Simulation summary

Mg2GeO2Se2 (space group Cm) by PET-OMAD-S (machine-learned potential) => average volume per atom 20.0 Å³ per atom
NbTiC2 (space group P6_3mc) by PW91 => average DOS within approximately ±0.2 eV of the Fermi level 0.463 states/eV per atom
AlTi (space group P-6m2), (0001) biaxial strain, ε = +1% by PET-OMat-S (machine-learned potential) => average volume per atom 16.9 Å³ per atom
ordered Na0.5Li0.5S (space group P6_3/mmc), (0001) biaxial strain, ε = -1.5% by WC => average volume per atom 19.0 Å³ per atom